Calculated properties

MACE-MPA-0 (machine-learned potential) gives AuAg2Sn (P-6m2) a volume of 20.2 Å³/atom.
PBE+U gives Ni2Zn2OF6 (Fd-3m) a volume of 11.4 Å³/atom.
HSE06@PBE gives YAlO3 (yttrium monoaluminate) (Imma) (+2% isotropic strain within the (001) plane) a computed smallest direct gap of 6.378 eV.
PBE+U predicts that NaMn3Fe4O12 (Im-3) has a formation energy of -1.72 eV/atom.
GGA-PBE gives NbWTe4 (P-6m2) a density of states within about 0.2 eV of the Fermi level of 0.571 states/eV per atom.
PET-OMAD-S (machine-learned potential) gives Mg3Cu3Bi4 (P-43m) (remark: without LO-TO splitting) a highest zone-center phonon of 192 cm-1.
rigid-ion Morse (force field) predicts that MgCoO2 (R-3m) (under 2 GPa pressure) has a volume of 9.4 Å³/atom.
GLLB-SC gives LiBiZr2Se6 (Pmm2) a computed band gap of 1.19 eV.
DFT-LDA predicts that rutile titania (-1.5% isotropic strain within the (110) plane) has a lattice constant a of 4.534 Å, a lattice constant c of 2.879 Å, a density of 4.483 g/cm³, a mean distance to the nearest neighbour of 1.915 Å, a shortest distance from O to its first shell of neighbours of 1.906 Å and a longest distance from O to its first shell of neighbours of 1.961 Å. When unstrained TiO2 (rutile, P42/mnm) is measured, a = 4.58, c = 2.95 Å and the density is 4.2 g/cm³ (specific gravity).
GGA-PBEsol predicts that Fe2GaO4 (Imma) (-0.5% isotropic strain within the (100) plane) has a volume of 10.2 Å³/atom.
DFT-LDA predicts that RuCo (Cmmm) (remark: doubtful: it includes the strain energy of another functional's geometry) has a formation energy of 0.50 eV/atom.
GGA-PBEsol predicts that Pd3Cu (Cmmm) has a longest distance from Cu to its first shell of neighbours of 2.706 Å.
GGA-PBE predicts that Zr3Si5C8 (P-4) (+1% isotropic strain within the (100) plane) has an electron effective mass of 0.47 m_e.
GGA-PBEsol gives ordered SrHf0.5Ti0.5O3 (Fm-3m) a lattice constant a of 7.988 Å, a density of 6.485 g/cm³ and a mean distance to the nearest neighbour of 2.133 Å.
PET-OMat-S (machine-learned potential) predicts that Ag3CuCo2Sn2 (Amm2) has a shear modulus (Hill average) of 20.56 GPa, a Young's modulus (Hill average) of 57.28 GPa, a Poisson's ratio (Hill average) of 0.393, a longitudinal speed of sound in a polycrystal of 3.536 km/s, a transverse speed of sound in a polycrystal of 1.484 km/s and an elastic Debye temperature of 196.3 K.
GFN1-xTB (tight binding) predicts that ordered Sn0.5Ge0.5 (P63mc) has a shear modulus (Hill average) of 23.35 GPa, a Young's modulus (Hill average) of 62.53 GPa, an elastic constant C11 of 97.57 GPa, an elastic constant C12 of 53.36 GPa, an elastic constant C13 of 40.55 GPa and an elastic constant C33 of 118.0 GPa.